DFT results

formula; system; theory; remark; result
free-standing (110) slab of tetragonal (P42/nmc) ZrO2 with 6 cation layers; indices for (a, b, c) = (3.6, 3.6, 5.2) Å, 2 HF(ads) per 26 Å² on each side; HSE06 on r2SCAN+rVV10 geometries; "this method missed its lab check; sensitive to the arrangement of H; the k-mesh can miss a band edge"; ionization energy (IE) from the bulk VBM to the mean vacuum level of the two faces 8.34 eV
freestanding (111)-oriented monoclinic Hf0.5Zr0.5O2 (P21/c) thin film with a thickness of 5 cation layers; alternating Hf and Zr planes, 1 NH3 adsorbed per 49 Å² cell on each surface; r2SCAN+rVV10; "the same calculation in HSE06 missed its lab check; sensitive to the arrangement of H; the k-mesh can miss a band edge"; ionization energy (IE) from the bulk VBM to the mean vacuum level of the two faces 6.09 eV
freestanding (100)-oriented monoclinic HfO2 (P21/c) thin film with a thickness of 6 cation layers; 2 substitutional (NH)_O per 27 Å² of each surface; HSE06 on r2SCAN+rVV10 geometries; "not checked against measurements; sensitive to the arrangement of H; the k-mesh can miss a band edge"; "ionisation energy I (mean of top and bottom faces) 6.38 eV; EA (average of both surfaces) 1.49 eV; theoretical band-gap energy (counting any surface states) 4.89 eV"
free-standing α-PbO2-type (Pbcn) GeO2(001) slab with 3 cation layers; indexing cell: 4.3 × 5.3 × 4.8 Å, adsorbates: none; one-shot HSE06 on r2SCAN+rVV10 orbitals and geometries; "not checked against measurements; it may have no barrier to the lower form; only metastable; the k-mesh can miss a band edge"; "ionisation energy I (mean of top and bottom faces) 8.72 eV; EA (average of both surfaces) 4.87 eV; theoretical band-gap energy (counting any surface states) 3.85 eV"
unsupported (100) thin film of fluorite-structured CeO2 (Fm-3m) with 2 cation layers; clean slab; one-shot HSE06 on r2SCAN+rVV10 orbitals and geometries; "not checked against measurements; it may have no barrier to the lower form; only metastable; the k-mesh can miss a band edge"; "ionization energy of the surface with the higher vacuum level 7.06 eV; surface ionization potential on the side where the vacuum level lies lower 7.02 eV"
a free-standing (001) film of 6 cation layers cut from anatase (I41/amd) TiO2; 2×2 cell, with 1 × (O replaced by 2 F) on each face per 57 Å² cell; r2SCAN+rVV10; "not checked against measurements; the k-mesh can miss a band edge"; "ionisation energy I (mean of top and bottom faces) 7.71 eV; EA (average of both surfaces) 5.39 eV; theoretical band-gap energy (counting any surface states) 2.32 eV"
free-standing (0001) film of 4 cation layers cut from layered hexagonal (P63/mmc) GaN; indexing cell: 3.3 × 3.3 × 4.7 Å, adsorbates: none; r2SCAN+rVV10; "not checked against measurements; the k-mesh can miss a band edge"; "ionization energy of the surface with the higher vacuum level 5.43 eV; surface ionization potential on the side where the vacuum level lies lower 5.40 eV; EA (higher-vacuum-level surface) 3.29 eV; electron affinity χ at the face with the lower vacuum level 3.26 eV; theoretical band-gap energy (counting any surface states) 2.14 eV"
freestanding corundum-type Al2O3 (α phase, R-3c) nanosheet with (11-20) faces and a thickness of 6 cation layers; planes indexed in a 4.8 Å × 4.8 Å × 13.0 Å cell, peroxide-type O adatom coverage of 1 per 36 Å² cell on each face; one-shot HSE06 on r2SCAN+rVV10 orbitals and geometries; "not checked against measurements; the k-mesh can miss a band edge"; "ionisation energy I (mean of top and bottom faces) 8.63 eV; EA (average of both surfaces) 2.77 eV; theoretical band-gap energy (counting any surface states) 5.85 eV"